| Compound | Space group | System | Method | Result |
|---|---|---|---|---|
| WTiMoS₆ (tungsten titanium molybdenum sulfide) | No. 156 | - | DFT (LDA) | density of states within about 0.2 eV of the Fermi energy 0.186 states/eV per atom |
| RaZrO3 | Pm-3m | - | DFT (r2SCAN) | total (electronic + ionic) dielectric constant 48.1 |
| NaAgGa2Te4 | I-4 | -0.75% biaxial strain in the (001) plane | DFT (r2SCAN) | wavenumber of the lowest-lying optical phonon at the Brillouin zone centre (negative if imaginary) 26.62 cm⁻¹ |
| CuGa3Sb2Te2 | P-4m2 | - | DFT (PBEsol) | cell volume per atom 27.7 Å^3/atom |
| MgZn₃STe₂Se | No. 25 | - | DFT (r2SCAN) | average bond length from Te to its 4 closest atoms 2.647 Å |
| Mg4MnSe2Te3 | Imm2 | on the lattice of Cd4MnSe2Te3 | DFT (LDA) | maximum spin magnetic moment on a single atom 4.247 μ_B |
| intermetallic Ta₇Ir | No. 139 | - | DFT (PBEsol) | second-order elastic constant C33 332.0 GPa; second-order elastic constant C44 96.35 GPa; Poisson's ratio νH in the Hill approximation 0.327; longitudinal sound velocity vl (polycrystalline) 4.451 km/s; polycrystalline transverse sound velocity 2.259 km/s; elastic-constant Debye temperature TD 293.0 K |
| MgCdS₂ (magnesium cadmium sulfide) | No. 123 | - | MS-PBEl | E_f -0.94 eV per atom |
| CaRhMnSi₂ (calcium rhodium manganese silicide) | No. 119 | - | DFT (PBEsol) | wavenumber of the lowest-lying optical phonon at the Brillouin zone centre (negative if imaginary) 175.9 cm⁻¹ |
| intermetallic RhSn | No. 194 | - | DFT (PBEsol) | density of states within about 0.2 eV of the Fermi energy 0.373 states/eV per atom; average Fermi velocity 7.704 10⁵ m/s; Hill shear modulus 45.62 GPa; E_VRH 124.3 GPa; second-order elastic constant C11 177.0 GPa; second-order elastic constant C12 143.8 GPa |
| K2TlAsBr6 | R3 | - | SevenNet-l3i5 (machine-learned potential) | E_f -1.15 eV per atom |
| intermetallic MnNbPt₂ | No. 123 | - | hybrid DFT (HSE06) | second-order elastic constant C13 154.9 GPa; second-order elastic constant C33 346.0 GPa; second-order elastic constant C44 109.4 GPa; maximum spin magnetic moment on a single atom 3.958 μ_B; Poisson's ratio νH in the Hill approximation 0.292; longitudinal sound velocity vl (polycrystalline) 4.663 km/s |
| LiAgGa₂Te₄ (lithium silver gallium telluride) | No. 82 | +3.6% uniaxial strain along [110], other dimensions held | DFT (r2SCAN) | wavenumber of the lowest-lying optical phonon at the Brillouin zone centre (negative if imaginary) 38.75 cm⁻¹ |
| La6Tl4AlGa | C2/m | - | DFT (r2SCAN) | E_f -0.51 eV per atom |
| intermetallic VMnCd | No. 107 | - | MACE-MPA-0 (machine-learned potential) | bulk modulus K 95 GPa |
| Li₄OBr₂ | No. 139 | +2.25% uniaxial strain along [110], other dimensions held | hybrid DFT (HSE06) | calculated minimum vertical band gap 6.066 eV; strain energy 1.738 meV atom⁻¹; axial stress under uniaxial loading (tensile positive) 1.601 GPa |